| Compound | Case | Theory | Shortest Pt-Pt distance in the cluster [Å] | Shortest bond length to surface N [Å] | net Bader charge of the cluster [e] | sum of the Hirshfeld spin moments of the cluster atoms [Bohr magnetons] | Metal–support adhesion energy of the whole cluster, with the free cluster held in its adsorbed shape (positive if bound) [eV] |
|---|---|---|---|---|---|---|---|
| Pt_4 cluster on β-Si3N4(10-10) with 4.5 NH2 and 4.5 NH groups per nm² | most favorable stacked or standing-up configuration | r2SCAN+rVV10 | 2.42 | 2.10 | -0.45 | 0.0 | 5.53 |